{"formula": "triclinic In6HgTe4", "sg": "P-1, no. 2", "xc": "PBEsol", "bulk modulus [GPa]": 36}
{"formula": "orthorhombic WSSe", "sg": "Pnma, no. 62", "case": "free-standing 2D crystal, 1-layer-thick film", "xc": "HSE06+D3(BJ)", "electron band mass [m_0]": 0.28}
{"formula": "triclinic FeCo7Ni2", "sg": "P-1, no. 2", "case": "manganese substituting for cobalt (Mn_Co) (next to 9 Co, 1 Fe and 2 Ni), 1-in-21 replacement", "xc": "r2SCAN", "substitutional energy [eV]": -0.1}
{"formula": "melilite-type Sr2MnGe2OS6", "case": "antimony substituting for germanium (Sb_Ge), 1-in-8 replacement", "xc": "PBEsol+DMFT", "remark": "not the ground state", "largest persistent d-electron local moment in the paramagnet [μ_B]": 4.780, "largest instantaneous d-shell magnetic moment [μ_B]": 4.804}
{"formula": "(100) tetragonal LaPdAgSn2 surface", "sg": "P4/nmm, no. 129", "case": "film 4.6 angstroms in thickness", "xc": "HISS", "workfunction [eV]": 4.3}
{"formula": "(110) cubic CuAlGe surface", "sg": "F-43m, no. 216", "case": "film 6.1 angstroms in thickness", "xc": "LDA", "workfunction [eV]": 4.8}
{"formula": "(100) tetragonal K2LaReN4 surface", "sg": "I-4, no. 82", "case": "film 15.2 angstroms in thickness", "xc": "PBEsol", "surface energy per unit area [J/m²]": 0.2}
{"formula": "rhombohedral Mg2CrCo3S8", "sg": "R-3m, no. 166", "case": "zinc substituting for cobalt (Zn_Co), 1-in-6 replacement", "xc": "HSE06", "remark": "not the ground state", "theoretical highest occupied to lowest unoccupied eigenvalue gap [eV]": 0.000, "total spin magnetic moment of the cell [μ_B]": 5, "largest local magnetic moment (spin contribution) [μ_B]": 2.897}
{"formula": "triclinic ordered In0.75Ga0.25P0.375As0.625", "sg": "P1, no. 1", "xc": "HSE06", "theoretical widest gap in the density of states around EF [eV]": 0.800, "theoretical highest occupied to lowest unoccupied eigenvalue gap [eV]": 0.800}
{"formula": "(100) tetragonal BeCd2SeTe2 surface", "sg": "I-4m2, no. 119", "case": "film 8.5 angstroms in thickness", "xc": "MS0", "IP [eV]": 5.2}
{"formula": "(10-10) rhombohedral CaAg4ZnGa2 surface", "sg": "R-3m, no. 166", "case": "film 6.4 angstroms in thickness", "xc": "PBEsol", "workfunction [eV]": 3.7}
{"formula": "trigonal La3Co2In4", "sg": "P3, no. 143", "case": "zinc substituting for indium (Zn_In) (next to 3 In and 6 La), 1-in-12 replacement", "xc": "mBEEF", "remark": "doubtful: it includes the strain energy of another functional's geometry", "substitutional energy [eV]": 0.2}